First-principles data

Formula	Symmetry	Method	Remark	Bulk modulus [GPa]
Sn₂InAuCu	#156	HSE	-	57
Al₃Co₂Ti₃	#189	EAM (force field)	doubtful: it relaxed to a cell whose proportions differ from the given one's by over 8%	85
C₄H₁₅B₁₁Br₆Sn	#2	rVV10	-	13
In₉CeCa₂	#139	SevenNet-l3i5 (machine-learned potential)	-	37